DFT results

At the DD-PBE0 on HSE06 geometries level, a vacancy of Ga next to interstitial F in wurtzite GaN [P63mc] (charge +1, spin 3/2, about C3v symmetry, nucleus: Ga with 4 N at 1.94 to 1.98 Å, 4.94 Å from the atom with the most spin) (remark: a state with opposed spins is lower; the ground state is unsure; the isotropic part lacks core polarization) shows an isotropic ⁶⁹Ga hyperfine coupling a of -3.07 MHz and an axial ⁶⁹Ga hyperfine coupling b (A∥ = a + 2b) of 0.36 MHz.